DFT results

## isolated neutral C–Pb atom pair, lowest electronic state found, head-on collision, by centre-of-mass energy
scalar-relativistic r2SCAN results
remark: not checked against measurements
classical turning point at 300 eV: 0.676 Å
classical turning point at 1000 eV: 0.4647 Å
classical turning point at 3000 eV: 0.3073 Å

## hydroxylated monoclinic ZrO2(-111) with 4.5 bridging OH nm⁻², reaction O-[C3H9Si]* + MoCl5 → O-MoCl4* + [C3H9Si]Cl at a full inhibitor layer of (dimethylamino)trimethylsilane (bound by SiMe3(NMe2) + H* → SiC3H9* + C2H7N; 3.0 per nm²), less one molecule per cell,, 1.33 nm² cell
optB88-vdW//r2SCAN+rVV10 results
remark: not checked against measurements; other bonds change too
reaction energy with the products still adsorbed, referenced to the separated reactants: -2.80 eV
energy of the separated products relative to the separated reactants: -2.11 eV

## InGaZnO4 in the amorphous state, Zn atom (bonded to 4 O; 3.83 Å from the defect) (the higher in coupling of 2 such) at an O vacancy holding two H (charge +2; as one H on metal and a hydroxyl; the missing O was bonded to 3 In and 1 Ga; nearest metals In at 2.1 Å, In at 2.2 Å, Ga at 2.3 Å, In at 2.4 Å and Ga at 3.4 Å)
HSE06 on r2SCAN geometries results
remark: such values missed their lab check; a learned potential made the glass
⁶⁷Zn quadrupole coupling constant (C_Q): 43.4 MHz

## c-CeO2(111) (fluorite, Fm-3m, free-standing slab, 5 cation layers), with 3 H2O taken up on each face per 51 Å² cell
one-shot HSE06 on r2SCAN+rVV10 orbitals and geometries results
remark: not checked against measurements; sensitive to the arrangement of H; one-shot gaps come out too wide in this compound; the k-mesh can miss a band edge
bulk-based electron affinity of the surface with the higher vacuum level: 2.72 eV
electron affinity χ of the lower-E_vac face, referenced to the bulk conduction band minimum: 2.30 eV

## tetragonal SrTiO3 in I4/mcm, Al on Ti's site, charge 0, spin 1/2, about C1 symmetry, nucleus: Ti with 6 O at 1.82 to 2.16 Å, 2.16 Å from the atom with the most spin
hybrid DFT (HSE06) results
remark: this charge is never the stable one; some of the distortion may be the host's own
isotropic HFCC of titanium-47: 2.43 MHz
dipolar hyperfine constant T for ⁴⁷Ti (A∥ = a_iso + 2T): -0.17 MHz
site spin magnetisation (Voronoi-cell integration): -0.020 electrons
integrated s spin density inside the atomic PAW sphere: -0.001 electrons
local p-channel spin population (PAW-sphere projection): -0.002 electrons
integrated d spin density inside the atomic PAW sphere: -0.017 electrons

## the gas-phase dissociative ionization e⁻ + MoCp(NH2)2 → Mo(NH2)2 + Cp⁺ + 2 e⁻
B2GP-PLYP-D3(BJ)//ωB97X-D3(BJ) results
remark: not checked against measurements; a ground state's spin is unsure
thermochemical threshold E_th(0 K): 11.75 eV

## ordered Hf0.5Zr0.5O2 in Pc, No. 7, V_O–C_O center, polar orthorhombic phase, Hf and Zr in alternate (001) planes, charge +1, spin 1/2, on the O site with 2 Hf and 2 Zr at a mean 2.19 Å and the O site with 2 Hf and 2 Zr at a mean 2.19 Å, about C1 symmetry, nucleus: Zr with 6 O at 2.06 to 2.28 Å and 1 C at 2.32 Å, 2.32 Å from the atom with the most spin
PBEsol on HSE06 geometries results
remark: this charge is never the stable one; the isotropic part is numerically unsure by about 3 MHz; the isotropic part lacks core polarization
⁹¹Zr Fermi contact term A_iso: -39.5 MHz

## gas-phase dissociative ionization e⁻ + ZnEtCl → ZnEt⁺ + Cl + 2 e⁻
CCSD(T)//ωB97X-D3(BJ) results
remark: not checked against measurements
thermochemical threshold E_th(0 K): 11.66 eV

## gas-phase reaction NbBr5 → NbBr4 + Br
a collision-limit estimate on PBE0-D3(BJ) results
remark: not checked against measurements
common logarithm of an upper bound on the high-pressure-limit rate constant in s⁻¹ at 200 °C: -6.1
common logarithm of an upper bound on the high-pressure-limit rate constant in s⁻¹ at 300 °C: -2.1
common logarithm of an upper bound on the high-pressure-limit rate constant in s⁻¹ at 400 °C: 0.7

## plasma-free ALD of Rh on Rh(111) (step 1: Rh(C5H5)(CO)2, step 2: O2, step 3: CH3OH), doses: 10 Pa for 2 s then 100 Pa for 10 s then 100 Pa for 10 s, with 5 s purges
a mean-field microkinetic model on RPBE//rev-vdW-DF2 (worse than guessing on published processes) results
remark: this model missed its lab check; depends on steps whose barriers are unknown; the model has no sink for the precursor's carbon, so any that stays limits growth; no growth of Rh, with solid C favoured; that may be false, as this functional puts deposition too far uphill
net Rh growth per cycle at 100 °C: 0.00 atoms/nm²

## amorphous oxide of Ga and Zn in the atomic ratio 1:5, Zn atom (bonded to 4 O; 3.67 Å from the defect) at interstitial H (charge -1; as a hydroxyl; nearest metals Zn at 2.4 Å, Zn at 2.4 Å, Zn at 2.6 Å, Zn at 2.6 Å and Zn at 3.3 Å)
DFT (r2SCAN) results
remark: not checked against measurements; a learned potential made the glass; it may ionize in a larger cell; metals trap two of the electrons, and in HSE06 such forms are almost never as stable as charge +1; includes a lasting rearrangement of the glass; without the cell's charged background, about 0.2 eV higher per unit of positive charge; with the core hole its sign may differ
ΔE_B(Zn 1s, initial state) with respect to the pristine-film Zn average: 0.24 eV
initial-state Zn 1s core-level binding energy shift relative to the same atom in the defect-free structure: -0.03 eV

## gas-phase reaction CH3I → CH3 + I
ωB97M(2)//PBE0-D3(BJ) results
enthalpy of bond dissociation at 298 K: 235.6 kJ/mol

## isolated neutral Pd–Ag atom pair, lowest electronic state found, head-on collision, by centre-of-mass energy
scalar-relativistic MP2 results
remark: not checked against measurements
classical turning point at 3 eV: 1.915 Å
classical turning point at 10 eV: 1.697 Å
classical turning point at 100 eV: 1.193 Å

## antipolar Pbca phase of HfO2 with Gd and Ta substituted on 12.5% and 12.5% of the cation sites, respectively, stress-free, one quasi-random Hf24Gd4Ta4O64 cell
r2SCAN+rVV10 results
Bader charge of Gd (average): 2.20 e
Bader charge of Hf (average): 2.73 e
Bader charge of Ta (average): 3.03 e
Bader charge of O (average): -1.35 e

## layer of H adatoms on the (321) surface of Mo, 1.11 nm² cell
rev-vdW-DF2 results
mean formation energy per adsorbate at 0.9 per nm², against H2(g): -0.77 eV
mean formation energy per adsorbate at 2.7 per nm², against H2(g): -0.75 eV
mean formation energy per adsorbate at 5.4 per nm², against H2(g): -0.74 eV
mean formation energy per adsorbate at 8.1 per nm², against H2(g): -0.74 eV
mean formation energy per adsorbate at 10.8 per nm², against H2(g): -0.73 eV
mean formation energy per adsorbate at 13.5 per nm², against H2(g): -0.67 eV

## gaseous Mo(NtBu)(NMe2)2⁺, doublet, cation of: (tert-butylimido)bis(dimethylamido)molybdenum
ωB97X-D3(BJ) results
smallest molybdenum–nitrogen internuclear separation (central atom to ligand): 1.677 Å
longest center-to-ligand Mo–N distance: 1.909 Å
smallest angle between two Mo–N bonds at the same Mo atom: 111 deg
widest angle at molybdenum between two Mo–N bonds: 137 deg

## a-SiO2 functionalized with OH at 4.1 groups/nm², N atom (in C8H26N4Zr; bonded to 2 C and Zr; one of 2 alike) of reacted Zr(NMe2)4 (turned into C8H26N4Zr (with H2 from the slab, on O)), coverage 0.69 per nm²
r2SCAN ΔSCF on r2SCAN+rVV10 geometries results
remark: its lab check passed, but had no case like this; one small patch, and a learned potential made the glass; the surface is metastable, as it has a lower form; other products may be lower
N 1s core-level binding energy (CLBE, from the surface's pre-adsorption vacuum level, aligned to one measured peak): 403.32 eV

## gas-phase dissociative ionization e⁻ + AlCl(OEt) → Al(OEt)⁺ + Cl + 2 e⁻
PBE0-D3(BJ)//ωB97X-D3(BJ) results
remark: not checked against measurements
thermochemical threshold E_th(0 K): 11.64 eV

## amorphous Si3N4 with 4.3 NH2 and 4.3 NH per nm², reaction N-H* + benzaldehyde → N-(benzaldehyde·H)*, 1.16 nm² cell
r2SCAN+rVV10 results
remark: one patch of a glass that a learned potential made; the slab has a lower form
H–O separation at the saddle point for the bond that forms: 1.05 Å
C–N separation at the saddle point for the bond that forms: 1.54 Å
d_TS(N–H) of the bond cleaved in the reaction: 1.58 Å
lower bound on the imaginary frequency of the transition state: 60 cm⁻¹

## silicon (space group Fd-3m) substitutionally doped with aluminum to 9.2×10²⁰ atoms/cm³ (1.85 atomic percent), periodic array of neutral dopants, at the undoped r2SCAN lattice, no spin-orbit coupling
HSE06 on r2SCAN geometries results
remark: not checked against measurements
Fermi level position below the VBM in a rigid-band model of the undoped host with the same number of holes: 0.283 eV
Fermi-level DOS of the undoped crystal in the rigid-band approximation (RBA) at the same hole density p: 5.1e+21 per eV per cm³

## reaction TiCpCl3* + H* → TiCpCl2* + HCl* on Si-terminated C49-TiSi2(021) (axes a < c < b)
rev-vdW-DF2 results
remark: this method puts whole depositions too far uphill; the surface itself rearranges
ΔE of reaction with adsorbates at infinite separation: -0.28 eV

## Ti6O in P-31c, No. 163
optB88-vdW//rev-vdW-DF2 results
remark: not checked against measurements
formation energy per atom: -0.89 eV per atom

## Si dangling bond back-bonded to three C atoms near the Al2O3/4H-SiC(0001) interface, 0.9 Å into the 4H-SiC from interface 1, the Si face, (0001), of 4H-SiC against Al2O3, total charge +1, reaction: Si-H + H on an anion → bare Si + H2
DFT (r2SCAN) results
remark: one path at one site in one model; the end was held apart, and is no minimum; the H2 is bound to the site; the same calculation in HSE06 missed its lab check
reaction energy ΔE_r (E_FS − E_IS): 1.18 eV

## ScSi in Cmcm, No. 63, Si_i
DFT (r2SCAN) results
remark: not checked against measurements
effective defect formation energy in the stoichiometric compound at 300 °C: 3.33 eV